Calculated properties

With BEEF-vdW on rescaled rev-vdW-DF2 geometries, we obtain for one Ge atom filling a single Nb vacancy 4.1 Å beneath the Si-terminated (10-12) facet of NbSi2 (remark: the same calculation in rev-vdW-DF2 missed its lab check on pure metals) a substitutional energy of Ge at the Nb site (μ_Ge and μ_Nb from the pure solids) of 4.48 eV.
With r²SCAN+rVV10, we obtain for the reaction P-O + H2O → P-OH + H-O of one molecule with one P-O bond in Si32P4O74 model of phosphosilicate glass with one phosphorus atom per eight silicon atoms (prior to gas exposure, at one typical 1.59 Å bond between the P to be attacked (bound to 4 O) and the leaving O (bound to 2 P, bond angle 133°)) (remark: the glass is a bond-switching model) an attacked-P Bader charge of 3.78 e and a partial charge (Bader) on the leaving O of -1.57 e.